DFT results

1. Al4Te2SeS [R3m]: rVV10 mean electron mass 0.42 electron masses
2. Cs2MgBr2Cl2 [I4/mmm, no. 139]: LDA mean electron mass 0.37 electron masses
3. KNbO3 [Amm2, no. 38], +4.5% shear strain between [001] and [100]: WC (remark: doubtful: the cells may differ in a second way, such as a distortion that only some of them made, so their differences needn't come from the stated change) mean electron mass 0.59 electron masses
4. KLaHf2O6 [Amm2, no. 38]: GGA-PBEsol mean electron mass 0.62 electron masses
5. C4H8N2O4 [C2/m, no. 12]: LDA (remark: doubtful) mean electron mass 1.78 electron masses
6. LiCoCl3 [Cmc21, no. 36]: r²SCAN+D3(BJ) mean electron mass 2.99 electron masses
7. Sc3GaAl3N7 [R3m, no. 160]: r²SCAN mean electron mass 0.48 electron masses
8. Li7NbO6 [R3]: GGA-PBEsol mean electron mass 2.51 electron masses
9. InSbSe3 [P3m1, no. 156]: HSE06+D3(BJ) mean electron mass 0.16 electron masses
10. CsKInBi [R3m, no. 160], at 1 GPa: r²SCAN mean electron mass 0.41 electron masses
11. HP1-SiS2 [P21/c, no. 14], -3.6% uniaxial strain along [001], other dimensions held: HSE06+D3 mean electron mass 0.61 electron masses
12. RbCrSe2O8 [P-3, no. 147]: r²SCAN (remark: doubtful) mean electron mass 3.52 electron masses